First-principles data

Compound & Symmetry & Case & Method & Remark & Result & measured \\
\hline
ordered ZnS0.5Se0.375Te0.125 & P3m1, trigonal & - & MACE-MPA-0 (machine-learned potential) & - & polycrystalline shear modulus in the Voigt-Reuss-Hill approximation 25.90 GPa; Young's modulus (Voigt–Reuss–Hill average) 67.70 GPa; elastic stiffness constant C11 94.60 GPa; elastic stiffness constant C12 44.14 GPa; elastic stiffness constant C13 33.82 GPa; elastic stiffness constant C33 114.6 GPa & - \\
Bi2RuAlO6 (bismuth ruthenium aluminum oxide) & R-3, rhombohedral & - & DFT-PBEsol & - & density of states N(E) averaged over approximately EF ± 0.2 eV 0.441 states/eV per atom; spin polarization P close to the Fermi level -86.33 %; maximum local spin moment 0.718 Bohr magnetons & - \\
YSc2In2N5 (yttrium scandium indium nitride) & Imm2, orthorhombic & +1% [100] uniaxial strain & DFT-PBE & - & cell volume per atom 12.9 Å³ per atom & - \\
ruthenium tetraoxide & C2/c, monoclinic & - & rev-vdW-DF2 & - & cell volume per atom 15.3 Å³ per atom & - \\
InAl5As6 (indium aluminum arsenide) & Pmm2, orthorhombic & - & SevenNet-0 (machine-learned potential) & - & formation energy from the elements -0.45 eV per atom & - \\
intermetallic CoNi2Cu & R3m, rhombohedral & +2.4% [11-20] uniaxial strain & PET-OMat-S (machine-learned potential) & - & strain energy per atom 3.909 meV atom⁻¹; uniaxial stress (tension positive) 4.566 GPa & - \\
Sc3AlO6 (scandium aluminum oxide) & R3, rhombohedral & - & DFT-PBE & - & cell volume per atom 11.1 Å³ per atom & - \\
zirconium(IV) selenide & P-3m1, trigonal & - & CHGNet 0.3.0+D3(BJ) (machine-learned potential) & without LO-TO splitting & highest Γ-point phonon frequency 192 1/cm & - \\
2H-aluminum monophosphide & - & - & DFT-PBE & - & B0 82 GPa & AlP (F-43m): bulk modulus 95 GPa \\
CrTi2TaC4 (chromium titanium tantalum carbide) & Cmmm, orthorhombic & - & DFT-PBE & - & total magnetic moment per atom 0.00 μ_B/atom & - \\
alpha-VSO5 & P4/n & no spin & DFT-PBE & - & calculated band gap 0.00 eV & - \\
NiV2O6 & P-1 & +2% uniaxial strain along [001] & DFT-r2SCAN & - & maximum local spin moment 1.541 Bohr magnetons & - \\